rev-vdW-DF2 run on ordered TaTi3Si2.5Ge1.5 [Pm], Ta-site Mo (Mo_Ta) (next to 3 Ge, 5 Si, 2 Ta and 2 Ti), site fraction 1/4 (remark: doubtful: it includes the strain energy of another functional's geometry) finished: energy of substitution = 0.4 eV